First-principles data

At the DFT-r2SCAN level, cubic Al3InSb4 (space group #215) shows an alloy formation enthalpy from the F-43m parent compounds InSb and AlSb of 6.984 meV/atom.

According to revTPSS, tetragonal AlInSb2 (space group #115) (remark: doubtful: it includes the strain energy of another functional's geometry) has an alloy formation enthalpy from the F-43m parent compounds InSb and AlSb of 7.871 meV/atom.